DFT results

orthorhombic Mg3CrH7 in Cmcm, No. 63 / r²SCAN / plasma frequency 0.64 eV / rms Fermi velocity 1.77 ×10⁵ m/s / resistivity times mean free path 221 ×10⁻¹⁶ Ω m² / lowest plasma frequency 0.39 eV / highest plasma frequency 0.74 eV / resistivity times mean free path along best axis 170 ×10⁻¹⁶ Ω m²
tetragonal Mg2RuO4 in P4_122, No. 91 / r²SCAN / electron mass (along c) 12 m_e
rhombohedral YCo3 in R-3m, No. 166 / r²SCAN / states at the Fermi level 0.88 per eV per atom
Sr6PtAu5 in Cmmm / r²SCAN / states at the Fermi level 0.62 per eV per atom
cubic MgRh7 in Fm-3m, No. 225 / r²SCAN / elastic constant (C11) 361 GPa / elastic constant (C12) 183 GPa / elastic constant (C44) 170 GPa
tetragonal TiIr5Al4 in P4/mmm, No. 123 / r²SCAN / formation energy -1.04 eV per atom
tetragonal TlCu7S4 in P4/n, No. 85 / r²SCAN / electron mass (in the ab plane) 0.36 m_e / electron mass (along c) 0.41 m_e
rhombohedral SrCaSe2 in R-3m, No. 166 / r2SCAN+rVV10 / electron mass (in the ab plane) 0.40 m_e / electron mass (along c) 0.39 m_e
monoclinic CoCrCl6 in C2, No. 5 / r2SCAN+U+rVV10 / electron mass within layers 7.8 m_e / electron density of states mass 5.1 m_e / effective density of conduction states at 300 K 2.9e+20 per cm³ / distance to the next conduction band of its spin 0.04 eV / distance to the conduction bottom of the other spin 0.11 eV / hole mass 5.7 m_e
Cr2ZrSbO8 in Cmmm / r2SCAN+U / calculated band gap with spin-orbit coupling 0.00 eV
monoclinic Ag2PbAuCl8 in P2/m, No. 10 / HSE / calculated gap of one spin 0.89 eV
Rb8As2Se in Immm / r2SCAN+rVV10 / electron effective mass 0.22 electron masses